Simulation summary

formula & symmetry & theory & result \\
\hline
ordered CuAlTe$_{0.5}$Se$_{1.5}$ & C2, #5 & r²SCAN with spin–orbit coupling & valence-band split-off energy 0.19 eV; spin-splitting energy ΔE (VB) 3 meV; valence-band spin-splitting coefficient α 0.17 eV Å; conduction-band spin splitting 1 meV; linear spin-splitting coefficient of the conduction band 0.10 eV Å \\
ordered Hg$_{0.25}$Cd$_{0.75}$Se & Pmn2$_{1}$, #31 & r²SCAN with spin–orbit coupling & valence-band split-off energy 0.32 eV; spin-splitting energy ΔE (VB) 0.00 meV; conduction-band spin splitting 0.00 meV; linear spin-splitting coefficient of the conduction band 0.14 eV Å \\
BeHg$_{3}$Te$_{4}$ & P$\bar{4}$3m, #215 & r²SCAN with spin–orbit coupling & valence-band split-off energy 0.79 eV; spin-splitting energy ΔE (VB) 0.00 meV; conduction-band spin splitting 0.00 meV \\
zinc-blende AlAs & - & r²SCAN with spin–orbit coupling & valence-band split-off energy 0.29 eV; spin-splitting energy ΔE (VB) 0.00 meV; conduction-band spin splitting 0.00 meV \\
Ga$_{3}$PdLi$_{3}$O$_{8}$ & R$\bar{3}$m, #166 & r²SCAN with spin–orbit coupling & valence-band split-off energy 0.072 eV; spin-splitting energy ΔE (VB) 0.00 meV; valence-band spin-splitting coefficient α 0.00 eV Å; conduction-band spin splitting 0.00 meV; linear spin-splitting coefficient of the conduction band 0.00 eV Å \\
Ra2SrTeO6 & Fm-3m & r²SCAN with spin–orbit coupling & valence-band split-off energy 0.018 eV; spin-splitting energy ΔE (VB) 0.00 meV; valence-band spin-splitting coefficient α 0.00 eV Å; conduction-band spin splitting 0.00 meV; linear spin-splitting coefficient of the conduction band 0.00 eV Å \\
ordered In$_{0.75}$Al$_{0.25}$Sb & I$\bar{4}$2m, #121 & r²SCAN with spin–orbit coupling & valence-band split-off energy 0.71 eV; spin-splitting energy ΔE (VB) 0.00 meV; conduction-band spin splitting 0.00 meV; linear spin-splitting coefficient of the conduction band 0.06 eV Å \\
AgGaTe2 & I-42d & r²SCAN with spin–orbit coupling & valence-band split-off energy 0.68 eV; spin-splitting energy ΔE (VB) 14 meV; valence-band spin-splitting coefficient α 0.44 eV Å; conduction-band spin splitting 0.00 meV; linear spin-splitting coefficient of the conduction band 0.12 eV Å \\